[PBE+D3(BJ)] ZnAl2SiO6 (space group P-3m1), at 1.5 GPa: lattice constant a = 2.906 Å, c lattice constant = 13.78 Å, ρ = 4.012 g/cc, mean distance to the closest neighbouring atom = 1.808 Å, shortest Si–neighbor distance in the first coordination shell = 1.880 Å, longest Si–neighbour distance in the first coordination sphere = 1.880 Å
[DFT-PBE] orthorhombic In4Cr2Sc5 (space group Pbam): lattice constant a = 7.758 Å, b lattice parameter = 17.98 Å, c lattice constant = 3.346 Å
[DFT-PBEsol] monoclinic VTiNb2O8 (space group Cm): lattice constant a = 12.23 Å, b lattice parameter = 3.900 Å, c lattice constant = 6.572 Å, ρ = 4.565 g/cc, mean distance to the closest neighbouring atom = 1.892 Å, ∠(a, c) of the conventional cell = 106.7 °
[DFT-PBE] orthorhombic ordered Ba0.5Sr0.5Al4 (space group Cmmm), +1.6% [100] uniaxial strain: lattice constant a = 6.489 Å, b lattice parameter = 11.25 Å, c lattice constant = 6.372 Å, ρ = 3.147 g/cc, mean distance to the closest neighbouring atom = 2.838 Å, shortest Sr–neighbor distance in the first coordination shell = 3.452 Å
[r2SCAN+D3(BJ)] monoclinic Ga2AlIn3S3Se3 (space group Cm): lattice constant a = 6.559 Å, b lattice parameter = 11.36 Å, c lattice constant = 8.459 Å, ρ = 4.603 g/cc, mean distance to the closest neighbouring atom = 2.476 Å, ∠(a, c) of the conventional cell = 105.0 °
[DFT-PBEsol] rhombohedral Ni4CoSi10 (space group R-3m), at a pressure of 9 GPa: lattice constant a = 3.732 Å, c lattice constant = 45.70 Å, ρ = 5.194 g/cc, mean distance to the closest neighbouring atom = 2.267 Å, shortest Si–neighbor distance in the first coordination shell = 2.230 Å, longest Si–neighbour distance in the first coordination sphere = 2.632 Å
[DFT-PBE] orthorhombic Ga3P2As (space group Imm2), -2.4% [001] uniaxial strain: lattice constant a = 3.978 Å, b lattice parameter = 11.93 Å, c lattice constant = 5.448 Å, ρ = 4.445 g/cc, mean distance to the closest neighbouring atom = 2.390 Å, shortest P–neighbor distance in the first coordination shell = 2.377 Å
[DFT-PBEsol] carobbiite (KF): lattice constant a = 5.310 Å, ρ = 2.578 g/cc, mean distance to the closest neighbouring atom = 2.655 Å, shortest K–neighbor distance in the first coordination shell = 2.655 Å, longest K–neighbour distance in the first coordination sphere = 2.655 Å; vs observed: a = 5.347 Å (298 K), density = 2.48 g/cm³ (carobbiite)
[DFT (LDA)] TiTa3Co8 (space group P3m1): lattice constant a = 4.642 Å, c lattice constant = 7.572 Å, ρ = 12.48 g/cc, mean distance to the closest neighbouring atom = 2.438 Å
[DFT-PBE] Ta3Co8Al (space group R3m), at 10 GPa: lattice constant a = 4.672 Å, c lattice constant = 22.89 Å, ρ = 11.99 g/cc, mean distance to the closest neighbouring atom = 2.448 Å, shortest Co–neighbor distance in the first coordination shell = 2.318 Å, longest Co–neighbour distance in the first coordination sphere = 2.354 Å
[DFT-PBEsol] CuPt-ordered Ga2PAs (space group R3m): lattice constant a = 3.917 Å, c lattice constant = 19.49 Å, ρ = 4.718 g/cc, mean distance to the closest neighbouring atom = 2.375 Å
[DFT-PBEsol] NiFe (space group R-3m), +1% biaxial strain in the (0001) plane: lattice constant a = 2.494 Å, c lattice constant = 12.14 Å, ρ = 8.725 g/cc, mean distance to the closest neighbouring atom = 2.484 Å, shortest Fe–neighbor distance in the first coordination shell = 2.484 Å, longest Fe–neighbour distance in the first coordination sphere = 2.494 Å; vs observed: unstrained NiFe (tetrataenite, P4/mmm): density = 8.275 g/cm³ (calculated from cell)
[DFT-PBE] tetragonal NiCoIrSi6 (space group I4mm): lattice constant a = 3.864 Å, c lattice constant = 16.77 Å, ρ = 6.345 g/cc, mean distance to the closest neighbouring atom = 2.353 Å, shortest Ir–neighbor distance in the first coordination shell = 2.448 Å, longest Ir–neighbour distance in the first coordination sphere = 2.481 Å
[DFT-PBE] orthorhombic ordered PtGe0.5Si0.5 (space group Pmn2_1), biaxial ε_∥ = +1.5%, (010) plane: lattice constant a = 3.710 Å, b lattice parameter = 5.705 Å, c lattice constant = 6.173 Å, ρ = 12.48 g/cc, mean distance to the closest neighbouring atom = 2.473 Å, shortest Ge–neighbor distance in the first coordination shell = 2.512 Å
[DFT-PBEsol] monoclinic NbYO4 (space group P2/c), biaxial ε_∥ = +2%, (010) plane: lattice constant a = 5.192 Å, b lattice parameter = 5.297 Å, c lattice constant = 5.386 Å, ρ = 5.543 g/cc, mean distance to the closest neighbouring atom = 1.977 Å, shortest Y–neighbor distance in the first coordination shell = 2.324 Å; vs observed: unstrained NbYO4 (β-fergusonite, C2/c): density = 5.57 g/cm³ (calculated from cell)
[DFT-PBE] KBiSn2O6 (space group Amm2): lattice constant a = 8.255 Å, b lattice parameter = 5.812 Å, c lattice constant = 5.929 Å, ρ = 6.789 g/cc, mean distance to the closest neighbouring atom = 2.155 Å, shortest K–neighbor distance in the first coordination shell = 2.906 Å
[DFT-PBE] orthorhombic TaCoC2 (space group Pnma): lattice constant a = 4.425 Å, b lattice parameter = 4.331 Å, c lattice constant = 8.343 Å
[DFT-PBEsol] hexagonal ordered FeGe0.5Si0.5 (space group P-6m2), biaxial ε_∥ = +3%, (0001) plane: lattice constant a = 5.014 Å, c lattice constant = 7.527 Å, ρ = 6.455 g/cc, mean distance to the closest neighbouring atom = 2.383 Å, shortest Ge–neighbor distance in the first coordination shell = 2.401 Å, longest Ge–neighbour distance in the first coordination sphere = 2.507 Å
[PBE+U] SrCr3O7 (space group Pmmn): lattice constant a = 5.390 Å, b lattice parameter = 10.70 Å, c lattice constant = 5.332 Å
[PBE+D3(BJ)] orthorhombic ScHS2 (space group Cmc2_1), biaxial ε_∥ = +1%, (010) plane: lattice constant a = 3.756 Å, b lattice parameter = 15.77 Å, c lattice constant = 5.135 Å, ρ = 2.403 g/cc, mean distance to the closest neighbouring atom = 1.960 Å, shortest S–neighbor distance in the first coordination shell = 1.369 Å
[DFT-PBEsol] trigonal CeLaO3 (space group P3m1): lattice constant a = 3.851 Å, c lattice constant = 6.005 Å, ρ = 7.039 g/cc, mean distance to the closest neighbouring atom = 2.379 Å, shortest La–neighbor distance in the first coordination shell = 2.342 Å, longest La–neighbour distance in the first coordination sphere = 2.656 Å
[PBE+D3(BJ)] monoclinic InLiBr2I2 (space group P2/m), biaxial ε_∥ = +1%, (100) plane: lattice constant a = 6.606 Å, b lattice parameter = 4.127 Å, c lattice constant = 6.926 Å, ρ = 4.745 g/cc, mean distance to the closest neighbouring atom = 2.780 Å, shortest I–neighbor distance in the first coordination shell = 2.947 Å
[DFT-PBEsol] orthorhombic In3GaSbBi3 (space group Pmm2), -1% [100] uniaxial strain: lattice constant a = 4.768 Å, b lattice parameter = 4.841 Å, c lattice constant = 9.635 Å, ρ = 8.683 g/cc, mean distance to the closest neighbouring atom = 3.048 Å, shortest Bi–neighbor distance in the first coordination shell = 3.047 Å
[DFT-PBE] monoclinic Ni7PdSi8 (space group Pm), biaxial ε_∥ = +1%, (010) plane: lattice constant a = 5.754 Å, b lattice parameter = 3.299 Å, c lattice constant = 10.64 Å, ρ = 6.099 g/cc, mean distance to the closest neighbouring atom = 2.309 Å, shortest Si–neighbor distance in the first coordination shell = 2.261 Å